Mo (space group Im-3m), cleavage through a sheet of Hf on Mo sites in the (100) plane, hafnium sheet concentration 2.52/nm², equivalent to 1 in every 4 primitive planar cells, neutral supercell, split at an interlayer distance of 1.58 Å; PBEsol on rescaled r2SCAN geometries (remark: the same calculation in r2SCAN missed its lab check; may be of another magnetic state); change in relaxed ideal work of fracture per Hf atom (energy at the new surface minus that in the bulk, negative if embrittling) -0.76 eV; relative change in relaxed work of separation with respect to the pure crystal -4.4 %